DFT results

PBEsol run on orthorhombic AuBa₂Cu (010) (space group Amm2), 11.3 Å thick finished: mean NN distance = 2.951 Å, slab thickness d between the centres of the outermost atoms = 9.080 Å, shortest interatomic contact = 2.630 Å
HSEsol run on orthorhombic HfPTe (space group Immm) finished: calculated bandgap = 0.0 eV
PET-OMat-S (machine-learned potential) run on tetragonal S₂Te₃Zn₅ (space group I4̄m2) (remark: without LO-TO splitting) finished: highest optical phonon frequency at Γ = 272 1/cm
r2SCAN run on hexagonal AuC₂InTi₄ (112̄0) (space group P6̄m2), 7.7 Å thick finished: N(E) within ~0.2 eV of EF = 0.671 states/eV per atom
PBEsol run on orthorhombic Ga₃N₂P (100) (space group Imm2), 10.2 Å thick finished: conduction band minimum below the vacuum level = 4.0 eV
PBEsol run on trigonal C₂Hf₃NbSi₂ (112̄0) (space group P3m1), 8.0 Å thick finished: WF = 3.5 eV
PBEsol run on cubic Bi₂Rh₃S₂ (space group I2₁3), Se_S defect, 1/8 substitution finished: ΔE_sub = 0.3 eV
HSE06 run on Ag5Cu4 (space group C2/m), Ni substituting for Ag (site 2 of 3), 1 in 20 finished: N(E) within ~0.4 eV of EF = 0.258 states/eV per atom
MACE-MPA-0 (machine-learned potential) run on tetragonal GeSn (space group P4̄m2), Mn_Sn defect (site 1 of 2), 1/16 substitution finished: ΔE_sub = 1.1 eV
PET-OMat-S (machine-learned potential) run on Ni₅Se₂Si, neutral Ni_Se defect in a sheet, pure-element reservoirs, 32-atom supercell finished: formation energy E_f = 3.1 eV
rMS-RPBEl run on Mo₃Se₄Te₄W, neutral V_Te defect (site 2 of 4) in a sheet, 72-atom supercell (remark: doubtful) finished: E_vac − E_VBM = 5.4 eV
vdW-DF2 run on tetragonal GaRh₂Ta (110) (space group P4/mmm), 4.1 Å thick finished: N(E) within ~0.2 eV of EF = 0.709 states/eV per atom
r2SCAN run on orthorhombic Al₄Ca₂GePd₂Si (space group Amm2) finished: compression modulus = 89 GPa
BLYP run on tetragonal AuFePd₂ (110) (space group P4/mmm), 3.9 Å thick finished: N(E) within ~0.2 eV of EF = 0.907 states/eV per atom, spin polarization near the Fermi level = -58.94 %, largest local magnetic moment (spin contribution) = 3.251 μB
SevenNet-0 (machine-learned potential) run on FeIr2Co4 (space group Amm2) finished: S-wave velocity of the polycrystalline material = 2.159 km/s, Debye characteristic temperature from elastic data = 316.1 K
HSE06 run on B-O₅Ta₂ (001), 8.1 Å thick finished: calculated bandgap = 4.5 eV [experiment: O5Ta2 (phase not stated): band gap 4.0 eV (n-type)]